Simulation summary

- W in bcc Mo at the Σ = 3 symmetric tilt boundary, GB plane (111), rotation axis [11̄0], solute at its minimum-energy site, area per solute 0.69 nm²: r2SCAN shortest W-Mo distance from the solute 2.73 Å, QTAIM charge of the W solute -0.12 e, Voronoi volume of the W solute 15.7 Å3
- interfacial W in the Mo(110)/Al₂O₃(0001) coincidence interface (alpha polymorph of Al₂O₃, Al-terminated), lowest-energy site, one solute atom per 0.77 nm², 11:4 surface unit cell match, twist angle 7.1°, Al₂O₃ strain 2.4% and -3.9%: r2SCAN (remark: an idealized interface, with no sites tried inside the Al2O3) shortest W-Mo distance from the solute 2.68 Å, QTAIM charge of the W solute -0.16 e, Voronoi volume of the W solute 15.6 Å3
- W segregated to the coincidence interface between Mo(001) and TiN(001), lowest-energy site, one solute atom per 0.79 nm², 8:9 surface unit cell match, twist angle 45°, TiN strain -0.7% and -0.7%: r2SCAN (remark: an idealized interface, with no sites tried inside the TiN) shortest W-Mo distance from the solute 2.54 Å, QTAIM charge of the W solute -0.15 e, Hirshfeld magnetic moment of the W solute 0.00 Bohr magnetons, Voronoi volume of the W solute 15.9 Å3